Computed values

DD-PBE0 on HSE06 geometries run on zinc-blende GaAs (F-43m), Mg on Ga's site next to interstitial H, charge -1, spin 1/2, about Cs symmetry, nucleus: As with 4 Ga at 2.44 to 2.46 Å, 5.73 Å from the atom with the most spin (remark: this charge is never the stable one; not fully relaxed) finished: quadrupole coupling eQVzz/h of ⁷⁵As = -7.33 MHz, net spin on the atom (in its Voronoi cell) = 0.061 electrons